Simulation summary

## Si(110), with one H on each top Si atom, etch step (*Si)(*SiH)SiCl2 + HCl(g) → (*Si)SiCl3 + *SiH2 (HCl breaking the Si-Si chain bond; once the site has reacted with 1 HCl), 1.25 nm² cell
transition-state theory on rev-vdW-DF2//r2SCAN+rVV10 results
remark: r2SCAN+rVV10 missed its lab check on barriers
log10 of the rate of crossing the barrier in s⁻¹ (from the gas at 1 Torr, per free site, 25 °C): -19.2
log10 of the rate of crossing the barrier in s⁻¹ (from the gas at 1 Torr, per free site, 250 °C): -9.9
log10 of the rate of crossing the barrier in s⁻¹ (from the gas at 1 Torr, per free site, 600 °C): -4.7
log10 of the rate constant of crossing the barrier in s⁻¹ (from the adsorbed state, 25 °C): -13.2
log10 of the rate constant of crossing the barrier in s⁻¹ (from the adsorbed state, 250 °C): -2.7